First-principles data

G0W0@ωB97X-D3(BJ)//ωB97X-D3(BJ) run on gaseous SiCpH3, name: (cyclopentadienyl)silane finished: binding energy of occupied level 1 (counted from the highest, with levels of like energy grouped) = 8.6 eV, binding energy of occupied level 2 (counted from the highest, with levels of like energy grouped) = 10.1 eV, binding energy of occupied level 3 (counted from the highest, with levels of like energy grouped) = 12.2 eV, binding energy of occupied level 4 (counted from the highest, with levels of like energy grouped) = 12.4 eV, binding energy of occupied level 5 (counted from the highest, with levels of like energy grouped) = 12.5 eV, binding energy of occupied level 6 (counted from the highest, with levels of like energy grouped) = 13.1 eV
G0W0@ωB97X-D3(BJ)//ωB97X-D3(BJ) run on gaseous HfCl3(SMe), name: trichloro(methanethiolato)hafnium (remark: not checked against measurements) finished: binding energy of occupied level 1 (counted from the highest, with levels of like energy grouped) = 10.0 eV, binding energy of occupied level 2 (counted from the highest, with levels of like energy grouped) = 11.0 eV, binding energy of occupied level 3 (counted from the highest, with levels of like energy grouped) = 11.9 eV, binding energy of occupied level 4 (counted from the highest, with levels of like energy grouped) = 12.2 eV, binding energy of occupied level 5 (counted from the highest, with levels of like energy grouped) = 12.7 eV, binding energy of occupied level 6 (counted from the highest, with levels of like energy grouped) = 13.2 eV
G0W0@ωB97X-D3(BJ)//ωB97X-D3(BJ) run on gaseous Mo(CF3)Cl5, name: pentachloro(trifluoromethyl)molybdenum (remark: not checked against measurements) finished: binding energy of occupied level 1 (counted from the highest, with levels of like energy grouped) = 10.5 eV, binding energy of occupied level 2 (counted from the highest, with levels of like energy grouped) = 11.1 eV, binding energy of occupied level 3 (counted from the highest, with levels of like energy grouped) = 11.3 eV, binding energy of occupied level 4 (counted from the highest, with levels of like energy grouped) = 11.5 eV, binding energy of occupied level 5 (counted from the highest, with levels of like energy grouped) = 11.8 eV, binding energy of occupied level 6 (counted from the highest, with levels of like energy grouped) = 12.0 eV
G0W0@ωB97X-D3(BJ)//ωB97X-D3(BJ) run on gaseous Zn(EtCp), name: (ethylcyclopentadienyl)zinc (remark: not checked against measurements) finished: binding energy of occupied level 1 (counted from the highest, with levels of like energy grouped) = 7.7 eV, binding energy of occupied level 2 (counted from the highest, with levels of like energy grouped) = 8.3 eV, binding energy of occupied level 3 (counted from the highest, with levels of like energy grouped) = 8.5 eV, binding energy of occupied level 4 (counted from the highest, with levels of like energy grouped) = 12.2 eV, binding energy of occupied level 5 (counted from the highest, with levels of like energy grouped) = 12.7 eV, binding energy of occupied level 6 (counted from the highest, with levels of like energy grouped) = 13.1 eV
G0W0@ωB97X-D3(BJ)//ωB97X-D3(BJ) run on gaseous TiCl3(dmae), name: trichloro(2-dimethylaminoethoxo)titanium (remark: not checked against measurements) finished: binding energy of occupied level 1 (counted from the highest, with levels of like energy grouped) = 10.4 eV, binding energy of occupied level 2 (counted from the highest, with levels of like energy grouped) = 10.5 eV, binding energy of occupied level 3 (counted from the highest, with levels of like energy grouped) = 10.7 eV, binding energy of occupied level 4 (counted from the highest, with levels of like energy grouped) = 11.0 eV, binding energy of occupied level 5 (counted from the highest, with levels of like energy grouped) = 11.6 eV, binding energy of occupied level 6 (counted from the highest, with levels of like energy grouped) = 11.9 eV
G0W0@ωB97X-D3(BJ)//ωB97X-D3(BJ) run on gaseous GaMe2(SiH3), name: dimethyl(silyl)gallium finished: binding energy of occupied level 1 (counted from the highest, with levels of like energy grouped) = 9.3 eV
G0W0@ωB97X-D3(BJ)//ωB97X-D3(BJ) run on gaseous SnHI2, name: hydridodiiodotin (remark: not checked against measurements) finished: binding energy of occupied level 1 (counted from the highest, with levels of like energy grouped) = 8.5 eV, binding energy of occupied level 2 (counted from the highest, with levels of like energy grouped) = 9.8 eV, binding energy of occupied level 3 (counted from the highest, with levels of like energy grouped) = 10.1 eV, binding energy of occupied level 4 (counted from the highest, with levels of like energy grouped) = 10.4 eV, binding energy of occupied level 5 (counted from the highest, with levels of like energy grouped) = 10.8 eV, binding energy of occupied level 6 (counted from the highest, with levels of like energy grouped) = 11.3 eV
G0W0@ωB97X-D3(BJ)//ωB97X-D3(BJ) run on gaseous BCl2(NEtMe), name: dichloro(ethylmethylamino)borane finished: binding energy of occupied level 1 (counted from the highest, with levels of like energy grouped) = 9.8 eV, binding energy of occupied level 2 (counted from the highest, with levels of like energy grouped) = 11.2 eV, binding energy of occupied level 3 (counted from the highest, with levels of like energy grouped) = 11.7 eV, binding energy of occupied level 4 (counted from the highest, with levels of like energy grouped) = 12.1 eV, binding energy of occupied level 5 (counted from the highest, with levels of like energy grouped) = 12.8 eV, binding energy of occupied level 6 (counted from the highest, with levels of like energy grouped) = 13.1 eV
G0W0@ωB97X-D3(BJ)//ωB97X-D3(BJ) run on gaseous AlBrI, name: bromoiodoaluminium (remark: not checked against measurements) finished: binding energy of occupied level 1 (counted from the highest, with levels of like energy grouped) = 8.5 eV, binding energy of occupied level 2 (counted from the highest, with levels of like energy grouped) = 10.2 eV, binding energy of occupied level 3 (counted from the highest, with levels of like energy grouped) = 10.4 eV, binding energy of occupied level 4 (counted from the highest, with levels of like energy grouped) = 11.3 eV, binding energy of occupied level 5 (counted from the highest, with levels of like energy grouped) = 11.5 eV, binding energy of occupied level 6 (counted from the highest, with levels of like energy grouped) = 11.7 eV
G0W0@ωB97X-D3(BJ)//ωB97X-D3(BJ) run on gaseous Ni(acac)2, name: bis(acetylacetonato)nickel (remark: not checked against measurements; a ground state's spin is unsure; spin-contaminated) finished: binding energy of occupied level 1 (counted from the highest, with levels of like energy grouped) = 8.1 eV, binding energy of occupied level 2 (counted from the highest, with levels of like energy grouped) = 8.8 eV, binding energy of occupied level 3 (counted from the highest, with levels of like energy grouped) = 8.9 eV, binding energy of occupied level 4 (counted from the highest, with levels of like energy grouped) = 9.2 eV, binding energy of occupied level 5 (counted from the highest, with levels of like energy grouped) = 9.7 eV, binding energy of occupied level 6 (counted from the highest, with levels of like energy grouped) = 9.8 eV
G0W0@ωB97X-D3(BJ)//ωB97X-D3(BJ) run on gaseous Sn(OH)4, name: tetrahydroxotin finished: binding energy of occupied level 1 (counted from the highest, with levels of like energy grouped) = 12.1 eV
G0W0@ωB97X-D3(BJ)//ωB97X-D3(BJ) run on gaseous AlCl2(SMe), name: dichloro(methanethiolato)aluminium finished: binding energy of occupied level 1 (counted from the highest, with levels of like energy grouped) = 9.9 eV
G0W0@ωB97X-D3(BJ)//ωB97X-D3(BJ) run on gaseous Mg(NH2), name: amidomagnesium (remark: not checked against measurements) finished: binding energy of occupied level 1 (counted from the highest, with levels of like energy grouped) = 7.3 eV, binding energy of occupied level 2 (counted from the highest, with levels of like energy grouped) = 8.6 eV, binding energy of occupied level 3 (counted from the highest, with levels of like energy grouped) = 12.0 eV, binding energy of occupied level 4 (counted from the highest, with levels of like energy grouped) = 12.3 eV, binding energy of occupied level 5 (counted from the highest, with levels of like energy grouped) = 15.0 eV, binding energy of occupied level 6 (counted from the highest, with levels of like energy grouped) = 24.7 eV
G0W0@ωB97X-D3(BJ)//ωB97X-D3(BJ) run on gaseous AlCpCl, name: chloro(cyclopentadienyl)aluminium (remark: not checked against measurements) finished: binding energy of occupied level 1 (counted from the highest, with levels of like energy grouped) = 7.3 eV, binding energy of occupied level 2 (counted from the highest, with levels of like energy grouped) = 9.5 eV, binding energy of occupied level 3 (counted from the highest, with levels of like energy grouped) = 9.8 eV, binding energy of occupied level 4 (counted from the highest, with levels of like energy grouped) = 11.4 eV, binding energy of occupied level 5 (counted from the highest, with levels of like energy grouped) = 12.6 eV, binding energy of occupied level 6 (counted from the highest, with levels of like energy grouped) = 13.0 eV
G0W0@ωB97X-D3(BJ)//ωB97X-D3(BJ) run on gaseous SnI4, name: tin tetraiodide finished: binding energy of occupied level 1 (counted from the highest, with levels of like energy grouped) = 9.9 eV
G0W0@ωB97X-D3(BJ)//ωB97X-D3(BJ) run on gaseous Ru(OAc)3, name: tris(acetato)ruthenium (remark: not checked against measurements) finished: binding energy of occupied level 1 (counted from the highest, with levels of like energy grouped) = 8.8 eV, binding energy of occupied level 2 (counted from the highest, with levels of like energy grouped) = 9.3 eV, binding energy of occupied level 3 (counted from the highest, with levels of like energy grouped) = 9.6 eV, binding energy of occupied level 4 (counted from the highest, with levels of like energy grouped) = 10.8 eV, binding energy of occupied level 5 (counted from the highest, with levels of like energy grouped) = 11.1 eV, binding energy of occupied level 6 (counted from the highest, with levels of like energy grouped) = 11.3 eV
G0W0@ωB97X-D3(BJ)//ωB97X-D3(BJ) run on gaseous AlF3(thf), name: trifluoro(tetrahydrofuran)aluminium finished: binding energy of occupied level 1 (counted from the highest, with levels of like energy grouped) = 12.3 eV
G0W0@ωB97X-D3(BJ)//ωB97X-D3(BJ) run on gaseous MoH2F4, name: tetrafluorodihydridomolybdenum (remark: not checked against measurements) finished: binding energy of occupied level 1 (counted from the highest, with levels of like energy grouped) = 12.0 eV, binding energy of occupied level 2 (counted from the highest, with levels of like energy grouped) = 14.5 eV, binding energy of occupied level 3 (counted from the highest, with levels of like energy grouped) = 15.2 eV, binding energy of occupied level 4 (counted from the highest, with levels of like energy grouped) = 15.4 eV, binding energy of occupied level 5 (counted from the highest, with levels of like energy grouped) = 15.7 eV, binding energy of occupied level 6 (counted from the highest, with levels of like energy grouped) = 16.0 eV
G0W0@ωB97X-D3(BJ)//ωB97X-D3(BJ) run on gaseous BH3(PMe3), name: trihydrido(trimethylphosphine)boron finished: binding energy of occupied level 1 (counted from the highest, with levels of like energy grouped) = 10.2 eV, binding energy of occupied level 2 (counted from the highest, with levels of like energy grouped) = 10.6 eV, binding energy of occupied level 3 (counted from the highest, with levels of like energy grouped) = 12.8 eV, binding energy of occupied level 4 (counted from the highest, with levels of like energy grouped) = 14.4 eV, binding energy of occupied level 5 (counted from the highest, with levels of like energy grouped) = 14.9 eV, binding energy of occupied level 6 (counted from the highest, with levels of like energy grouped) = 15.2 eV
G0W0@ωB97X-D3(BJ)//ωB97X-D3(BJ) run on gaseous Mo(NtBu)2(OH)2, name: bis(tert-butylimido)dihydroxomolybdenum (remark: not checked against measurements) finished: binding energy of occupied level 1 (counted from the highest, with levels of like energy grouped) = 8.8 eV, binding energy of occupied level 2 (counted from the highest, with levels of like energy grouped) = 9.1 eV, binding energy of occupied level 3 (counted from the highest, with levels of like energy grouped) = 9.8 eV, binding energy of occupied level 4 (counted from the highest, with levels of like energy grouped) = 10.0 eV, binding energy of occupied level 5 (counted from the highest, with levels of like energy grouped) = 11.0 eV, binding energy of occupied level 6 (counted from the highest, with levels of like energy grouped) = 12.1 eV
G0W0@ωB97X-D3(BJ)//ωB97X-D3(BJ) run on gaseous SiCl3(NMe2), name: trichloro(dimethylamino)silane finished: binding energy of occupied level 1 (counted from the highest, with levels of like energy grouped) = 9.5 eV, binding energy of occupied level 2 (counted from the highest, with levels of like energy grouped) = 11.7 eV, binding energy of occupied level 3 (counted from the highest, with levels of like energy grouped) = 12.0 eV, binding energy of occupied level 4 (counted from the highest, with levels of like energy grouped) = 12.5 eV, binding energy of occupied level 5 (counted from the highest, with levels of like energy grouped) = 12.7 eV, binding energy of occupied level 6 (counted from the highest, with levels of like energy grouped) = 13.7 eV
G0W0@ωB97X-D3(BJ)//ωB97X-D3(BJ) run on gaseous SeCl(NiPr2), name: chloro(diisopropylamido)selenium finished: binding energy of occupied level 1 (counted from the highest, with levels of like energy grouped) = 8.6 eV, binding energy of occupied level 2 (counted from the highest, with levels of like energy grouped) = 9.1 eV, binding energy of occupied level 3 (counted from the highest, with levels of like energy grouped) = 10.8 eV, binding energy of occupied level 4 (counted from the highest, with levels of like energy grouped) = 11.6 eV, binding energy of occupied level 5 (counted from the highest, with levels of like energy grouped) = 12.2 eV, binding energy of occupied level 6 (counted from the highest, with levels of like energy grouped) = 12.5 eV
G0W0@ωB97X-D3(BJ)//ωB97X-D3(BJ) run on gaseous AlMeBr, name: bromo(methyl)aluminium (remark: not checked against measurements) finished: binding energy of occupied level 1 (counted from the highest, with levels of like energy grouped) = 8.0 eV, binding energy of occupied level 2 (counted from the highest, with levels of like energy grouped) = 10.7 eV, binding energy of occupied level 3 (counted from the highest, with levels of like energy grouped) = 10.9 eV, binding energy of occupied level 4 (counted from the highest, with levels of like energy grouped) = 11.1 eV, binding energy of occupied level 5 (counted from the highest, with levels of like energy grouped) = 11.6 eV, binding energy of occupied level 6 (counted from the highest, with levels of like energy grouped) = 13.3 eV
G0W0@ωB97X-D3(BJ)//ωB97X-D3(BJ) run on gaseous RuBr4, name: ruthenium tetrabromide (remark: not checked against measurements) finished: binding energy of occupied level 1 (counted from the highest, with levels of like energy grouped) = 9.3 eV, binding energy of occupied level 2 (counted from the highest, with levels of like energy grouped) = 10.7 eV, binding energy of occupied level 3 (counted from the highest, with levels of like energy grouped) = 11.8 eV, binding energy of occupied level 4 (counted from the highest, with levels of like energy grouped) = 12.9 eV, binding energy of occupied level 5 (counted from the highest, with levels of like energy grouped) = 13.1 eV, binding energy of occupied level 6 (counted from the highest, with levels of like energy grouped) = 13.3 eV
G0W0@ωB97X-D3(BJ)//ωB97X-D3(BJ) run on gaseous Sc(OMe), name: methoxoscandium (remark: not checked against measurements) finished: binding energy of occupied level 1 (counted from the highest, with levels of like energy grouped) = 6.1 eV, binding energy of occupied level 2 (counted from the highest, with levels of like energy grouped) = 10.9 eV, binding energy of occupied level 3 (counted from the highest, with levels of like energy grouped) = 15.3 eV, binding energy of occupied level 4 (counted from the highest, with levels of like energy grouped) = 15.5 eV, binding energy of occupied level 5 (counted from the highest, with levels of like energy grouped) = 22.0 eV, binding energy of occupied level 6 (counted from the highest, with levels of like energy grouped) = 30.1 eV
G0W0@ωB97X-D3(BJ)//ωB97X-D3(BJ) run on gaseous CoO, name: cobalt monoxide (remark: not checked against measurements) finished: binding energy of occupied level 1 (counted from the highest, with levels of like energy grouped) = 8.4 eV, binding energy of occupied level 2 (counted from the highest, with levels of like energy grouped) = 9.7 eV, binding energy of occupied level 3 (counted from the highest, with levels of like energy grouped) = 10.3 eV, binding energy of occupied level 4 (counted from the highest, with levels of like energy grouped) = 10.5 eV, binding energy of occupied level 5 (counted from the highest, with levels of like energy grouped) = 10.6 eV, binding energy of occupied level 6 (counted from the highest, with levels of like energy grouped) = 11.9 eV
G0W0@ωB97X-D3(BJ)//ωB97X-D3(BJ) run on gaseous NbCl4(OSiMe3), name: tetrachloro(trimethylsiloxo)niobium (remark: not checked against measurements) finished: binding energy of occupied level 1 (counted from the highest, with levels of like energy grouped) = 10.6 eV, binding energy of occupied level 2 (counted from the highest, with levels of like energy grouped) = 11.1 eV, binding energy of occupied level 3 (counted from the highest, with levels of like energy grouped) = 11.3 eV, binding energy of occupied level 4 (counted from the highest, with levels of like energy grouped) = 11.5 eV, binding energy of occupied level 5 (counted from the highest, with levels of like energy grouped) = 11.9 eV, binding energy of occupied level 6 (counted from the highest, with levels of like energy grouped) = 12.4 eV
G0W0@ωB97X-D3(BJ)//ωB97X-D3(BJ) run on gaseous LaHCl2, name: dichlorohydridolanthanum (remark: not checked against measurements) finished: binding energy of occupied level 1 (counted from the highest, with levels of like energy grouped) = 9.6 eV, binding energy of occupied level 2 (counted from the highest, with levels of like energy grouped) = 11.4 eV, binding energy of occupied level 3 (counted from the highest, with levels of like energy grouped) = 11.6 eV, binding energy of occupied level 4 (counted from the highest, with levels of like energy grouped) = 11.8 eV, binding energy of occupied level 5 (counted from the highest, with levels of like energy grouped) = 12.2 eV, binding energy of occupied level 6 (counted from the highest, with levels of like energy grouped) = 23.1 eV
G0W0@ωB97X-D3(BJ)//ωB97X-D3(BJ) run on gaseous BrCl, name: bromine monochloride finished: binding energy of occupied level 1 (counted from the highest, with levels of like energy grouped) = 11.0 eV, binding energy of occupied level 2 (counted from the highest, with levels of like energy grouped) = 13.8 eV, binding energy of occupied level 3 (counted from the highest, with levels of like energy grouped) = 15.2 eV
G0W0@ωB97X-D3(BJ)//ωB97X-D3(BJ) run on gaseous NbCl5(SMe2), name: pentachloro(dimethyl sulfide)niobium (remark: not checked against measurements) finished: binding energy of occupied level 1 (counted from the highest, with levels of like energy grouped) = 10.2 eV, binding energy of occupied level 2 (counted from the highest, with levels of like energy grouped) = 10.6 eV, binding energy of occupied level 3 (counted from the highest, with levels of like energy grouped) = 11.2 eV, binding energy of occupied level 4 (counted from the highest, with levels of like energy grouped) = 11.7 eV, binding energy of occupied level 5 (counted from the highest, with levels of like energy grouped) = 12.5 eV, binding energy of occupied level 6 (counted from the highest, with levels of like energy grouped) = 13.0 eV
G0W0@ωB97X-D3(BJ)//ωB97X-D3(BJ) run on gaseous YCl2, name: yttrium dichloride (remark: not checked against measurements) finished: binding energy of occupied level 1 (counted from the highest, with levels of like energy grouped) = 6.8 eV, binding energy of occupied level 2 (counted from the highest, with levels of like energy grouped) = 11.7 eV, binding energy of occupied level 3 (counted from the highest, with levels of like energy grouped) = 11.8 eV, binding energy of occupied level 4 (counted from the highest, with levels of like energy grouped) = 12.1 eV, binding energy of occupied level 5 (counted from the highest, with levels of like energy grouped) = 12.7 eV, binding energy of occupied level 6 (counted from the highest, with levels of like energy grouped) = 24.0 eV
G0W0@ωB97X-D3(BJ)//ωB97X-D3(BJ) run on gaseous AlMe2(OMe), name: methoxodimethylaluminium finished: binding energy of occupied level 1 (counted from the highest, with levels of like energy grouped) = 10.1 eV